Simulation summary

SCAN+rVV10 predicts that KRbO₂ (C2/c) (remark: doubtful) has a hole mass (harmonic mean over directions) of 7.503 m_e.
HSE06 gives CaZnAl2 (R-3m) a lowest optical phonon at the zone centre (negative if imaginary) of 53.71 cm⁻¹.